Computed values

HSE06 hybrid DFT gives Nb substituting for Zn in chalcopyrite ZnSiAs2 (I-42d) (6.25% Nb) a calculated HOMO-LUMO gap of 0.654 eV, a net μ_spin per cell of 1 Bohr magnetons and a largest atomic spin magnetic moment of 0.656 Bohr magnetons.